| crystal | symmetry | functional | permittivity at 633 nm (ε1) | permittivity at 633 nm (ε2) |
|---|---|---|---|---|
| Sr3Ca4Mg intermetallic | P4/mmm, #123 | r2SCAN meta-GGA | -9.3 | 4.6 |
| scandium nickel silicide Sc2Ni3Si5 | Cmc21, #36 | r2SCAN meta-GGA | 12 | 25 |
| SrMg2Cd4 | I4/mmm | r2SCAN meta-GGA | -20 | 26 |
| Zr5CSb3 | P63/mcm | r2SCAN meta-GGA | 5.3 | 22 |
| ScHfCuGa intermetallic | F-43m, #216 | r2SCAN meta-GGA | 0.19 | 19 |
| La3Y2Se6 | R-3m | r2SCAN+rVV10 | 3.7 | 2.0 |
| Zr4Rh3Ir | I4/mmm | r2SCAN meta-GGA | -3.4 | 10 |
| Ti8IrPd3 intermetallic | P4/mmm, #123 | r2SCAN meta-GGA | -1.4 | 28 |